r²SCAN+rVV10 run on post-perovskite MgGeO3 in Cmcm, Au substituting for Ge, 1 in 6 finished: substitution energy = 6.64 eV
DFT (PBEsol) run on Nb3Se4 in #176, Rh_Nb defect, on 1 of 12 sublattice sites finished: substitution energy = 1.73 eV
MACE-MPA-0 (machine-learned potential) run on L10 NiFe in P4/mmm, Nb substituting for Ni, 1 in 16 finished: substitution energy = 0.62 eV
DFT-LDA run on BiAu3Ca2 in #191, Sc_Ca defect (next to 12 Au and 2 Ca), on 1 of 12 sublattice sites (remark: doubtful: it includes the strain energy of another functional's geometry) finished: substitution energy = -0.01 eV
r2SCAN meta-GGA run on GeCu2O4 in #15, S_O defect, on 1 of 16 sublattice sites finished: substitution energy = 2.71 eV
HSE06 hybrid DFT run on Y6SbP2Se3 in #2, Cl_P defect, on 1 of 6 sublattice sites finished: substitution energy = 1.38 eV
r2SCAN meta-GGA run on LaCuO3 in Ama2, Nd substituting for La, 1 in 6 (remark: doubtful: it includes the strain energy of another functional's geometry) finished: substitution energy = 0.17 eV
HSE06 hybrid DFT run on Al3Ag2La2 in #12, Pb_Al defect (5-fold site), on 1 of 12 sublattice sites finished: substitution energy = 0.14 eV
DFT-LDA run on GeAs2Te4 in R-3m, Rh substituting for Te (3-fold site), 1 in 16 (remark: doubtful: it includes the strain energy of another functional's geometry) finished: substitution energy = -0.09 eV
PET-OMat-S+D3(BJ) (machine-learned potential) run on Ga7P6As in #8, Se_P defect (site 1 of 6), on 1 of 12 sublattice sites finished: substitution energy = 0.11 eV
r2SCAN meta-GGA run on Ga6PAs3Sb2 in #5, Cd_Ga defect (next to 2 As, 1 P and 1 Sb), on 1 of 24 sublattice sites (remark: doubtful) finished: substitution energy = 0.91 eV
PET-OMat-S+D3(BJ) (machine-learned potential) run on α-cristobalite SiO2 in P41212, Se substituting for Si, 1 in 8 finished: substitution energy = 7.83 eV
HSE06 hybrid DFT run on GaSrSi in #187, In_Ga defect, on 1 of 8 sublattice sites finished: substitution energy = 0.57 eV
SCAN run on Cr23C6 in Fm-3m, N substituting for C, 1 in 6 (remark: doubtful: it includes the strain energy of another functional's geometry) finished: substitution energy = -0.40 eV
PET-OMat-S (machine-learned potential) run on ScSrP in #129, S_P defect, on 1 of 8 sublattice sites finished: substitution energy = -0.59 eV
r²SCAN+rVV10 run on Zn2RuZr3 in #164, Au_Zn defect, on 1 of 12 sublattice sites finished: substitution energy = -0.28 eV
PET-MAD-S 1.6 (machine-learned potential) run on AlGaLa in #194, In_Al defect, on 1 of 8 sublattice sites finished: substitution energy = -0.06 eV
DFT-LDA run on Al5Mo in #182, Zr_Mo defect, on 1 of 8 sublattice sites (remark: doubtful: it includes the strain energy of another functional's geometry) finished: substitution energy = 0.30 eV
r2SCAN meta-GGA run on GaCu2Mn in #123, In_Ga defect, on 1 of 8 sublattice sites finished: substitution energy = 0.71 eV
LAK run on YAu2Si2 in I4/mmm, Sn substituting for Si, 1 in 10 (remark: doubtful: it includes the strain energy of another functional's geometry) finished: substitution energy = 0.71 eV
vdW-DF-cx run on AlAg2Ca5 in #69, Sn_Al defect, on 1 of 4 sublattice sites (remark: doubtful: it includes the strain energy of another functional's geometry) finished: substitution energy = -1.36 eV
HSE06 hybrid DFT run on SrPbCdO2Cl2 in Cm, Br substituting for Cl (next to 2 Cd and 2 Sr), 1 in 8 finished: substitution energy = 0.34 eV
r2SCAN meta-GGA run on PtCaSi in #198, Sn_Si defect, on 1 of 16 sublattice sites finished: substitution energy = 0.89 eV
DFT (PBEsol) run on Ti8C5 in R-3m, Zn substituting for Ti (3-fold site), 1 in 16 finished: substitution energy = 2.12 eV
PET-OMat-S (machine-learned potential) run on Pt2IrBa6 in #148, Y_Ba defect, on 1 of 24 sublattice sites finished: substitution energy = -0.30 eV
DFT (PBEsol) run on Sn9Y2Mg in #123, Lu_Y defect, on 1 of 4 sublattice sites finished: substitution energy = 0.49 eV
r²SCAN+SOC run on Rh5Sc2B2Ge in #127, Zr_Sc defect, on 1 of 8 sublattice sites (remark: doubtful: it includes the strain energy of another functional's geometry) finished: substitution energy = 0.44 eV
HSE06 hybrid DFT run on zinc-blende HgSe, Sc substituting for Hg, 1 in 16 (remark: doubtful) finished: substitution energy = -2.79 eV
DFT (PBEsol) run on IrMgGe in #189, In_Ge defect (next to 3 Ir and 6 Mg), on 1 of 9 sublattice sites finished: substitution energy = 1.17 eV
HSE06 hybrid DFT run on IrTiSi in #62, W_Ti defect, on 1 of 8 sublattice sites (remark: doubtful: the cells may differ in a second way, such as a distortion that only some of them made, so their differences needn't come from the stated change) finished: substitution energy = 1.47 eV
OFR2 run on zeta′-SnAu5, Pb_Sn defect, on 1 of 4 sublattice sites (remark: doubtful: it includes the strain energy of another functional's geometry) finished: substitution energy = 0.32 eV
HSE06 hybrid DFT run on GaHf2C in #160, Si_Ga defect, on 1 of 7 sublattice sites (remark: doubtful) finished: substitution energy = 0.10 eV